formula & space group & case & functional & remark & net μ_spin per cell [μ_B] & largest atomic spin magnetic moment [μ_B] \\
\hline
cubic magnesium peroxide & - & In-for-Mg substitution (In_Mg), dopant: In, 6.25% & rev-vdW-DF2 & - & 0.999 & 0.398 \\
strontium orthovanadate & R-3m & Na-for-vanadium substitution (Na_V), sublattice concentration 1/4 & PBEsol & doubtful: two programs disagree under PBEsol & 4 & 0.932 \\